{"compound": "the aqueous equilibrium [Fe(C6H5N3)(H2O)5]²⁺ ⇌ [Fe(C6H4N3)(H2O)5]⁺ + H⁺", "system": "ligand, in any protonation state: benzotriazole", "method": "PBE0-D3(BJ)/SMD//B3LYP-D4 with 12 explicit outer waters", "remark": "the same calculation in ωB97M-V/SMD missed its lab check; the method's mean absolute error on like measurements is 2.2 log units", "pKa at 25 °C": 3.0}
{"compound": "reaction [Co(C₂H₃N₃)(H₂O)₅]²⁺ ⇌ [Co(C₂H₂N₃)(H₂O)₅]⁺ + H⁺ in aqueous solution", "system": "ligand, in any protonation state: 1,2,4-triazole", "method": "PBE0-D3(BJ)/SMD//B3LYP-D4 with no outer waters and a literature proton hydration energy", "remark": "the same calculation in ωB97M-V/SMD missed its lab check; the method's mean absolute error on like measurements is 4.1 log units", "pKa at 25 °C": 8.2}